Simulation summary

C14H8O2 (No. 14), at 1 GPa
functional: rVV10
remark: doubtful
hole mass (harmonic mean over directions): 4.487 m_e

high-pressure clinoenstatite (magnesium metasilicate) (No. 15), +1.8% shear strain between [001] and [010]
functional: PBEsol
remark: doubtful
hole mass (harmonic mean over directions): 2.562 m_e

C10H6Se2 (No. 2)
functional: r²SCAN+D3(BJ)
hole mass (harmonic mean over directions): 2.149 m_e

C6H12N3OP (R3m), at 4 GPa
functional: r²SCAN
hole mass (harmonic mean over directions): 1.815 m_e

calcium zirconium lead oxide CaZrPb2O6 (No. 216)
functional: LDA
remark: doubtful
hole mass (harmonic mean over directions): 1.492 m_e

Ti3Ni3Ge2Si (No. 44)
functional: r²SCAN
hole mass (harmonic mean over directions): 0.844 m_e

magnesium orthogermanate (No. 12), on the lattice of Mg2SnO4
functional: mTASK
remark: doubtful: a control may not isolate what it is meant to, or may not be quite as described
hole mass (harmonic mean over directions): 2.402 m_e
median energy of the optical transitions: 13.12 eV

carbon ditelluride (No. 60), at 1 GPa
functional: r²SCAN+D3(BJ)
remark: doubtful
hole mass (harmonic mean over directions): 0.274 m_e

InB3N4 (No. 38)
functional: MS1
hole mass (harmonic mean over directions): 0.545 m_e

YHI2 (No. 194)
functional: rev-vdW-DF2+SOC
hole mass (harmonic mean over directions): 1.464 m_e

Sr2ZnO2Cl2 (No. 12)
functional: LDA
hole mass (harmonic mean over directions): 2.166 m_e

CoPSe4 (No. 12)
functional: r²SCAN+rVV10
remark: doubtful: the gap is so narrow that the bands may be inverted
hole mass (harmonic mean over directions): 0.630 m_e

Cu2CdGeS3Se (No. 8)
functional: PBEsol
remark: doubtful: the gap is so narrow that the bands may be inverted
hole mass (harmonic mean over directions): 1.042 m_e

P2S3 (P21/c), on the lattice of As2S3
functional: r²SCAN+D3(BJ)
hole mass (harmonic mean over directions): 1.538 m_e

potassium mercury phosphide K4HgP2 (No. 166)
functional: GLLB-SC
remark: doubtful
hole mass (harmonic mean over directions): 3.149 m_e

rubidium magnesium zinc sulfide Rb2MgZn2S4 (No. 12)
functional: TASK
remark: doubtful
hole mass (harmonic mean over directions): 1.222 m_e

n-decane (C10H22), at 2 GPa
functional: non-SCC DFTB+LJ (tight binding)
remark: doubtful
hole mass (harmonic mean over directions): 6.405 m_e

Mg2AgGaTe3Se (No. 8)
functional: r²SCAN
hole mass (harmonic mean over directions): 0.416 m_e
shear modulus (Hill average): 15.73 GPa
Young's modulus (Hill average): 42.13 GPa
Poisson's ratio (Hill average): 0.339
longitudinal speed of sound in a polycrystal: 3.707 km/s

Ga3Al2N2P3 (No. 8)
functional: r²SCAN
hole mass (harmonic mean over directions): 0.424 m_e

C6H10O6 (C2)
functional: r²SCAN+D3(BJ)
remark: doubtful
hole mass (harmonic mean over directions): 3.373 m_e

cadmium(II) iodide, 2D form
functional: r²SCAN
hole mass (harmonic mean over directions): 0.717 m_e

K2TeAt6 (No. 87)
functional: PBEsol
remark: doubtful
hole mass (harmonic mean over directions): 0.391 m_e

CuAl2SbSe2 (No. 119)
functional: r²SCAN
hole mass (harmonic mean over directions): 0.312 m_e

hexagonal zinc(II) selenide, -2.25% uniaxial strain along [1-100], other dimensions held
functional: r²SCAN
hole mass (harmonic mean over directions): 0.353 m_e
energy relative to the unstrained cell: 3.914 meV/atom
uniaxial stress, positive in tension: -2.481 GPa
measured: unstrained ZnSe (zincblende, F-43m): hole mass 0.6 m_e

strontium tin zirconium oxide SrSnZr2O6 (No. 146)
functional: r²SCAN
remark: doubtful: two programs disagree under PBEsol
hole mass (harmonic mean over directions): 1.272 m_e

Ti6Ga2Se (Fm-3m)
functional: r²SCAN
remark: doubtful: the gap is so narrow that the bands may be inverted
hole mass (harmonic mean over directions): 0.548 m_e

barium lead gallium oxide BaPbGa4O8 (No. 6)
functional: PBEsol
remark: doubtful
hole mass (harmonic mean over directions): 6.706 m_e

Cd3ZnS2Te2 (Pmm2)
functional: LMBJ
remark: doubtful
hole mass (harmonic mean over directions): 0.430 m_e

C18H15BrF3NO (No. 1)
functional: TASK
remark: doubtful
hole mass (harmonic mean over directions): 4.657 m_e

Mg2Zn4SeTe5 (No. 156)
functional: LDA
hole mass (harmonic mean over directions): 0.250 m_e

PNO2F6 (No. 12), +1% biaxial strain in the (001) plane
functional: BLYP+D3(BJ)
remark: doubtful
hole mass (harmonic mean over directions): 7.518 m_e

Zr2GeSiO8 (No. 82)
functional: PBEsol
remark: doubtful
hole mass (harmonic mean over directions): 1.489 m_e